Simulation summary

crystal & space group & case & functional & result \\
\hline
(11$\bar{2}$0)-oriented ScNbN$_2$ surface & P6$_3$/mmc & 6.1 Å thick film & PBEsol & E$_{surf}$ 3.14 J/m^2 \\
HgZn2SeTe2 & P3m1 & Al substituting for Zn (site 2 of 4), 1 in 12 & r2SCAN & lattice parameter a 4.360 Å; lattice parameter c 21.25 Å; average bond length at the dopant site (4 nearest neighbors) 2.669 Å; relative change in mean atomic volume 1.415 % \\
PtNi$_2$Sn$_4$ & R$\bar{3}$m & - & r2SCAN & mean density of states in a window of roughly ±0.4 eV centred on E$_F$ 0.340 states/eV per atom \\
InAlO$_3$ & - & slab cut parallel to the (100) plane, film thickness ~10 Å, plane indexed on the ordered lattice, S replacing the outermost O atoms & HSE06 & theoretical E$_g$ 2.79 eV \\
HfMoFe$_4$ & F$\bar{4}$3m & Zr$_\text{Hf}$, site fraction 1/4 & optB88-vdW & mean density of states in a window of roughly ±0.4 eV centred on E$_F$ 1.504 states/eV per atom; spin polarization near E$_F$ 0.55 %; net magnetic moment of the simulation cell (spin only) 23.61 μB; maximum spin magnetic moment on a single atom 1.627 μB \\
BeTlCl$_3$ & C2/m & - & PBEsol & volume per atom 24.5 Å³ per atom \\
Ag$_2$Cu$_3$ & P4$_2$/m & Cd$_\text{Cu}$ (next to 6 Ag and 6 Cu), site fraction 1/18 & HSE06 & substitution energy -0.14 eV \\
Bi$_4$Se$_4$ICl$_3$ & Pm & - & MACE-MPA-0 (machine-learned potential) & E$_{form}$ -0.68 eV per atom \\